First-principles data

Calculations on a neutral native Pt interstitial in fluorite-type PtGa2 (24-atom cell, Pt-rich) with revPBE (remark: doubtful: it includes the strain energy of another functional's geometry) yield a formation energy E_f of 0.0 eV.

Calculations on a neutral Zn-on-Mg antisite in MgZnSi2O6 (R3) (40-atom cell, from the pure elements) with MACE-MPA-0+D3(BJ) (machine-learned potential) yield a formation energy E_f of 3.2 eV.

Calculations on the neutral O vacancy in BaHfO2S (P4mm) (30-atom cell, from the pure elements) with PBEsol yield a formation energy E_f of 6.6 eV.

Calculations on a neutral Ta-on-Sc antisite in wolframite-type ScTaO4 (P2/c) (24-atom cell, from the pure elements) with LDA (remark: doubtful: it includes the strain energy of another functional's geometry) yield a formation energy E_f of 4.6 eV.